When the band of the bend of CH bonded to two C and Ir (the 4th highest in wavenumber of 8 such; one mode per cell) at the reacting site after the step O-H* + Ir(EtCp)(cod) → O-Ir(cod)* + EtCpH (cod = 1,5-cyclooctadiene) on α-cristobalite SiO2(101) slab bearing 4.9 single silanols (≡Si-OH) per square nanometer of surface (1.6 nm² cell) is calculated with r2SCAN+rVV10 (remark: such values missed their lab check in r2SCAN+rVV10; the product may have lower forms), the harmonic wavenumber is 1029 cm-1.